| formula | space group | theory | result |
|---|---|---|---|
| CoTeSe2 | C2/m | DFT-r2SCAN | occupation n_3d per Co atom 7.8; barycentre of the filled part of the Co 3d band referenced to the Fermi energy -2.10 eV; occupation n_5s per Te atom 2.0; barycentre of the filled part of the Te 5s band referenced to the Fermi energy -11.19 eV; occupation n_5p per Te atom 3.9; barycentre of the filled part of the Te 5p band referenced to the Fermi energy -2.94 eV |
| triclinic C<sub>12</sub>H<sub>13</sub>N<sub>5</sub>O<sub>2</sub> | P-1 | r2SCAN+rVV10 | occupation n_2p per N atom 3.5; occupied N 2p band center relative to the valence band maximum -4.96 eV |